DFT results

r²SCAN gives CoMnRhTi3 (I4/mmm) a density of states within about 0.4 eV of the Fermi level of 0.526 states/eV per atom, a spin polarisation near the Fermi level of 38.23 %, a shear modulus (Hill average) of 87.70 GPa, a Young's modulus (Hill average) of 227.2 GPa, a highest zone-centre vibration of the computed cell of 338.8 cm⁻¹ and a largest spin moment on one atom of 1.318 μB.
r²SCAN predicts that AuCaBa3 (Pm-3m) has a theoretical band gap of 0.0 eV.